DFT results

Measurements on CaCO3 (R-3c) find a cohesive energy of 5.916 eV per atom. Measurements on CaCO3 (calcite, R-3c) find a density of 2.71 g/cm³ (at STP). r2SCAN predicts that CaCO$_{3}$ (R3m, #160) has a crystal density of 2.93 g/cc, an E$_{hull}$ (compound itself excluded from the hull) of 55 meV atom⁻¹ and a cohesive energy E$_{c}$ of 6.02 eV per atom.

r2SCAN gives MgAlGe (Pnma) a crystal density of 3.74 g/cc, an E$_{hull}$ (compound itself excluded from the hull) of 111 meV atom⁻¹, a cohesive energy E$_{c}$ of 3.14 eV per atom and a total density of states (TDOS) at E$_{F}$ of 0.24 per eV per atom.